Calculated properties

| compound | case | theory | remark | shortest bond from adsorbate B to surface Ni [Å] |
|---|---|---|---|---|
| BH3 adsorbed on bare NiSi(010), in the setting Pnma, whose b is the shortest axis | coverage 0.89 per nm², intact | rev-vdW-DF2 | may include a relaxation of the slab itself; the thin slab distorts; the surface is metastable, as it has a lower form | 2.14 |